Calculations on the reaction O-H* + RuCp2 → O-Ru(C5H5)* + CpH (RuCp2 = bis(cyclopentadienyl)ruthenium) at a full inhibitor layer of bis(dimethylamino)dimethylsilane (bound by SiMe2(NMe2)2 + H* → SiC4H12N* + C2H7N; 2.1 per nm²), less one molecule per cell, on amorphous SiO2 with 4.1 OH per nm² (1.45 nm² cell, gas at 10 Pa) with transition-state theory on optB88-vdW//r2SCAN+rVV10 (remark: not checked against measurements; one patch of a glass that a learned potential made; the reference layer relaxed to a lower form; the slab has a lower form; with estimated vibrations) yield a base-10 logarithm of the per-site net rate in s⁻¹ at 150 °C, assuming no competing reactions of -16.5, a base-10 logarithm of the per-site net rate in s⁻¹ at 250 °C, assuming no competing reactions of -13.4 and a base-10 logarithm of the per-site net rate in s⁻¹ at 350 °C, assuming no competing reactions of -11.4.

With harmonic transition-state theory on optB88-vdW//rev-vdW-DF2, we obtain for the reaction Ti(N(CH3)2)* + H* → Ti* + HN(CH3)2* on Al-terminated γ-TiAl(110) (remark: the same calculation in rev-vdW-DF2 missed its lab check on barriers; the saddle is only one stage's, and another may be higher; DFT didn't follow the whole path) a log10 of the site-normalized forward rate constant in s⁻¹ at unit coverages, 200 °C of -3.3, a log10 of the site-normalized forward rate constant in s⁻¹ at unit coverages, 300 °C of -0.4, a log10 of the site-normalized forward rate constant in s⁻¹ at unit coverages, 400 °C of 1.7 and a log10(k_rev/s⁻¹) at 300 °C, per site at unit coverages of 9.4.

Calculations on an adlayer of CH3 on Si/Ti-terminated C54-TiSi2(131) (axes a < b < c) (1.11 nm² cell) with r2SCAN+rVV10//rev-vdW-DF2 (remark: not checked against measurements; the surface itself rearranges; at best metastable in rev-vdW-DF2; a forced packing, past saturation) yield an average E_ads at 12.7 adsorbates/nm², negative for exothermic adsorption of -1.33 eV.

With HSE06 ΔSCF on r2SCAN geometries, we obtain for an O atom (neighbours Ga at 1.87 Å (which has 4 O), Ga at 2.04 Å (4 O), In at 2.16 Å (4 O); 1.81 Å from the defect) at an O vacancy (charge +2; the missing O was bonded to 3 In and 1 Ga; nearest metals Ga at 2.1 Å, In at 2.3 Å, In at 2.6 Å, In at 2.6 Å and Ga at 3.3 Å) in low-density a-InGaZnO4 model with ρ = 5.53 g·cm⁻³ (remark: not checked against measurements; a learned potential made the glass; includes a lasting rearrangement of the glass; without the cell's charged background, about 0.2 eV higher per unit of positive charge) an O 1s core-level binding energy shift relative to the O average in the defect-free film of 0.86 eV.

Calculations on the gas-phase dissociative ionization e⁻ + BH2Et → BHEt + H⁺ + 2 e⁻ with B2GP-PLYP-D3(BJ)//ωB97X-D3(BJ) (remark: not checked against measurements) yield an E_th (thermochemical, 0 K) of 17.93 eV.

Calculations on InAs:Ga (F-43m, [Ga] = 1.1×10²¹ cm⁻³, 6.25% of the In sublattice) (periodically repeated neutral impurity, at the pure host's r2SCAN+rVV10 lattice constants, SOC not included) with r²SCAN (remark: not checked against measurements) yield an rms electron–defect scattering matrix element of the dopant multiplied by supercell volume Ω, for q = 1.03 Å⁻¹ at 1.19 eV from the conduction band edge of 30 eV Å³.

Calculations on the reaction [C2H5O]* + HfCl4 → Cl* + [C2H5O]HfCl3 at a full inhibitor layer of ethanol (bound by EtOH + OH* → C2H5O* + H2O; 5.9 per nm²) on amorphous HfO2 with 6.7 OH per nm² (1.19 nm² cell) with ωB97M-V//r2SCAN+rVV10 (remark: not checked against measurements; from a constrained structure, not a true saddle; one patch of a glass that a learned potential made; the top may be a constrained point on the way into the layer) yield a ΔE‡ relative to the separated reactants of -0.22 eV.

With r²SCAN, we obtain for Si at the Σ11 (113)[1-10] symmetric tilt grain boundary in fcc Ir (one solute atom per 0.86 nm²) (remark: only its sign was checked against measurements) a solute-induced change in the work of separation per solute atom in the Rice-Wang model, lowest-energy site on either fracture surface (negative = embrittling) of -1.35 eV and a change in work of separation per unit area (solute at its most stable site on either fracture surface) of -0.25 J/m^2.

Calculations on hexafluorobutadiene adsorbed on Si(100)-(2×1), with one OH and one H on each dimer, and every OH on the same side of the row (coverage 0.85 per nm², reacted: split into C4F5 (on Si) and F (on Si), 1 C-F bond opened) with ωB97M-V//r2SCAN+rVV10 (remark: not checked against measurements; other products may be lower) yield a reactive adsorption energy E_ads vs. gas-phase adsorbate (more negative = stronger binding) of -3.05 eV.

Calculations on an O atom (bonded to 2 In and 2 Zn at 1.92 to 2.17 Å) in amorphous In-Zn oxide (In:Zn = 1:3) (defect-free, quenched sample 2) with r²SCAN (remark: such values missed their lab check; a learned potential made the glass) yield an oxygen-17 quadrupolar coupling C_Q of -2.09 MHz and an electric-field-gradient (EFG) asymmetry η of 0.01.

Calculations on Rb2Au3Tl [Pmma] (r2SCAN structure, axes a < b < c) with LAK yield a G/A (ballistic) across (001) of 0.0509 ×10¹⁵ S/m², a G/A (ballistic) across (100) of 0.0861 ×10¹⁵ S/m², a G/A (ballistic) across (010) of 0.0474 ×10¹⁵ S/m², a G/A (ballistic) across (110) of 0.0769 ×10¹⁵ S/m², a G/A (ballistic) across (101) of 0.0791 ×10¹⁵ S/m² and a G/A (ballistic) across (011) of 0.0481 ×10¹⁵ S/m².

Calculations on gaseous HfCl(OEt) (name: chloro(ethoxo)hafnium) with binary-encounter-Bethe (BEB) theory on Hartree-Fock orbitals with an ωB97M-V threshold (remark: not checked against measurements; Hartree-Fock's electronic state may differ from DFT's; the spin-orbit correction may lower a closed shell slightly too much) yield a total EI cross section (50 eV) of 13.9 Å², a total EI cross section (70 eV) of 14.5 Å², a total EI cross section (100 eV) of 14.0 Å², a total EI cross section (200 eV) of 11.1 Å², a total EI cross section (500 eV) of 6.48 Å² and a total EI cross section (1000 eV) of 3.93 Å².